Calculated properties

We ran DFT-LDA on CoPt<sub>3</sub>Si<sub>4</sub> [Pm] and found that its density of states within about 0.2 eV of the Fermi level is 0.282 states/eV per atom.
When SnSeS [P3m1] is calculated with r2SCAN meta-GGA, the electron effective mass is 0.34 electron masses.
We ran DFT (PBE) on LaGeAlTiO<sub>6</sub> [F-43m] and found that its electron effective mass is 0.44 electron masses.
We ran PET-OMat-S (machine-learned potential) on FeCoPtNi [Pmmm] (-2.4% biaxial strain in the (010) plane) and found that its energy relative to the unstrained cell is 11.06 meV/atom and its mean in-plane stress, positive in tension is -6.000 GPa.
When In<sub>2</sub>CO [P-6m2] is calculated with MACE-MPA-0 (machine-learned potential), the shear modulus (Hill average) is 31.08 GPa, the Young's modulus (Hill average) is 84.20 GPa, the elastic constant C11 is 130.2 GPa, the elastic constant C12 is 94.54 GPa, the elastic constant C13 is 68.14 GPa and the elastic constant C33 is 146.2 GPa.
We ran DFT (PBEsol) on TiNb<sub>2</sub>TaC<sub>4</sub> [P2/m] (+1.2% uniaxial strain along [010]) and found that its lowest optical phonon at the zone centre (negative if imaginary) is 130.2 cm⁻¹.
When HfTiC2 [R-3m] is calculated with PW91, the volume is 11.5 Å³ per atom.
We ran DFT (PBE) on Mn<sub>2</sub>HgSn [Pmmm] (+3% biaxial strain in the (100) plane) and found that its volume is 18.6 Å³ per atom.
We ran r2SCAN meta-GGA on TiS [Fm-3m] (remark: doubtful: it includes the strain energy of another functional's geometry) and found that its energy relative to the R-3m structure is 138.3 meV/atom.
We ran DFT (PBEsol) on SnSi<sub>2</sub>O<sub>6</sub> [C2] (-3% uniaxial strain along [100]) and found that its volume is 13.9 Å³ per atom.
When Ti2WSi2Ge4 [C2] is calculated with optB88-vdW, the density of states within about 0.2 eV of the Fermi level is 0.305 states/eV per atom.
We ran r2SCAN meta-GGA on LiRuSc<sub>2</sub> [Fm-3m] and found that its formation energy is -0.36 eV per atom.
We ran DFT (PBEsol) on Ruddlesden-Popper Ba2ZrO4 [I4/mmm] and found that its calculated band gap is 3.02 eV.
When L10 NiFe (+1.5% uniaxial strain along [001], other dimensions held) is calculated with CHGNet 0.3.0 (machine-learned potential), the energy relative to the unstrained cell is 1.050 meV/atom and the uniaxial stress, positive in tension is 1.856 GPa.
When Cs2NaInCl6 [Fm-3m] is calculated with PET-OMat-S+D3(BJ) (machine-learned potential), the bulk modulus is 22 GPa.
We ran PBE+D3 on Ge<sub>3</sub>Si<sub>3</sub>N<sub>8</sub> [R3] (-3.6% uniaxial strain along [0001]) and found that its calculated smallest direct gap is 3.148 eV.
We ran r2SCAN meta-GGA on YAl<sub>3</sub>Ga<sub>2</sub>N<sub>6</sub> [P3m1] and found that its formation energy is -0.95 eV per atom.
When Ba<sub>2</sub>TiSnO<sub>6</sub> [P4/mmm] (-0.75% biaxial strain in the (001) plane) is calculated with DFT (PBE), the volume is 13.8 Å³ per atom.
We ran GFN1-xTB (tight binding) on CoNb3S6 [P6322] and found that its volume is 15.3 Å³ per atom.
When LuYTa<sub>2</sub>O<sub>8</sub> [C2] is calculated with r2SCAN meta-GGA, the transverse speed of sound in a polycrystal is 3.011 km/s and the elastic Debye temperature is 436.7 K.
When NbP [I4<sub>1</sub>md] is calculated with DFT (PBE), the lowest optical phonon at the zone centre (negative if imaginary) is 179.9 cm⁻¹.
When Ta3VN4O4 [Cm] (+1.5% uniaxial strain along [010]) is calculated with DFT (PBEsol), the energy relative to the unstrained cell is 2.252 meV/atom and the uniaxial stress, positive in tension is 4.009 GPa.
We ran PET-OMat-S (machine-learned potential) on In<sub>3</sub>P<sub>2</sub>Sb [P3m1] and found that its lowest optical phonon at the zone centre (negative if imaginary) is 37.97 cm⁻¹.
When Ag<sub>2</sub>LiScF<sub>6</sub> [Fm-3m] (at 6 GPa) is calculated with MACE-MPA-0 (machine-learned potential), the longitudinal speed of sound in a polycrystal is 4.972 km/s, the transverse speed of sound in a polycrystal is 2.487 km/s and the elastic Debye temperature is 361.5 K.
We ran r2SCAN meta-GGA on YScN2 [P-4m2] and found that its calculated smallest direct gap is 2.364 eV.
We ran DFT (PBE) on IrSeTe [Pmn2<sub>1</sub>] and found that its density of states within about 0.2 eV of the Fermi level is 0.821 states/eV per atom.
We ran PBE+D3(BJ) on V<sub>2</sub>W<sub>2</sub>Se<sub>7</sub>Te [P3m1] and found that its formation energy is -0.55 eV per atom.
We ran AM05 on ZrSnTe<sub>4</sub> [P-4m2] (remark: doubtful: it includes the strain energy of another functional's geometry) and found that its formation energy is -0.32 eV per atom.
We ran DFT (PBEsol) on MgZnHf<sub>2</sub>O<sub>6</sub> [R3] (on the lattice of MgZnGe2O6) and found that its bulk modulus is 298 GPa.
When CoAg<sub>2</sub>Cu<sub>2</sub> [R3m] (+1.5% biaxial strain in the (0001) plane) is calculated with r2SCAN meta-GGA, the density of states within about 0.2 eV of the Fermi level is 0.464 states/eV per atom, the spin polarisation near the Fermi level is -42.53 %, the largest spin moment on one atom is 2.057 μB and the mean in-plane stress, positive in tension is 3.463 GPa.
We ran DFT (PBE) on AgAu<sub>3</sub>Cu<sub>2</sub>Sn<sub>2</sub> [Pm] (-3% biaxial strain in the (001) plane) and found that its lattice constant a is 5.343 Å, its lattice constant b is 4.126 Å, its lattice constant c is 6.819 Å, its density is 11.94 g/cm³, its mean distance to the nearest neighbour is 2.689 Å and its shortest distance from Ag to its first shell of neighbours is 2.674 Å.
We ran MACE-MPA-0 (machine-learned potential) on Pb<sub>2</sub>HfSnO<sub>6</sub> [P4/mmm] and found that its volume is 14.2 Å³ per atom.